DFT results

Formula, Symmetry, Method, Remark, net magnetization [μB per atom]
Li2Tl2SiTe4, "Ibam, no. 72", r2SCAN+rVV10, -, 0.00
beta-Se2Br2, -, r2SCAN+D4, -, 0.00
ThAlGeSi, Cmcm, r²SCAN, -, 0.00
Li2CuAl2, "I41/amd, no. 141", GGA-PBEsol, -, 0.00
BaPd3As2, "P6/mmm, no. 191", r²SCAN, -, 0.00
β-GaO(OH), "Pmn21, no. 31", r2SCAN+rVV10, -, 0.00
S2I2, "Aea2, no. 41", r²SCAN, -, 0.00
Lu2CBr2, "R-3m, no. 166", r2SCAN+rVV10, -, 0.00
Ag2PdCl4, Cmce, r²SCAN, -, 0.00
CaSiB, P63/mmc, r²SCAN, -, 0.00
YRu2B2, "I4/mmm, no. 139", r²SCAN, -, 0.00
Rb2UZrO6, "Fm-3m, no. 225", LDA, -, 0.00
SrGeOSe2, "P212121, no. 19", r²SCAN, -, 0.00
Cu4TeS3, "R-3m, no. 166", r2SCAN+rVV10, -, 0.00
Rb2AgCuI4, "I-42m, no. 121", r²SCAN, -, 0.00
ZnH(BF4), "C2/c, no. 15", HSE06+D3, -, 0.00
LaVGe3, P63/mmc, r2SCAN+rVV10, -, 0.00
Ba2ScVO6, "Fm-3m, no. 225", r²SCAN, -, 0.00
InGaS3, "Ama2, no. 40", r2SCAN+rVV10, -, 0.00
TmScO3, "Pnma, no. 62", r²SCAN, 4f moments left out, 0.00
Sc2AuGe, "Fm-3m, no. 225", GGA-PBE, -, 0.12
YRuH3, Pm-3m, r²SCAN, -, 0.00
MgNi2Zn, I4/mmm, r²SCAN, -, 0.00
MgInBiH, P4/nmm, r²SCAN, -, 0.00
Mg2ScNbO6, R3, GGA-PBEsol, -, 0.00
CaAsN, Pnma, r²SCAN, -, 0.00
LiCuSn2, "P4/mmm, no. 123", GGA-PBEsol, -, 0.00
Li2PtAu, Imm2, r²SCAN, -, 0.00
LiTaOF4, P4/n, r²SCAN, -, 0.00
K2CaGeCl6, Fm-3m, r2SCAN+rVV10, -, 0.00
Ra2CuSe, "P3m1, no. 156", r²SCAN, -, 0.00
LaSiH, "Cmcm, no. 63", r2SCAN+rVV10, -, 0.00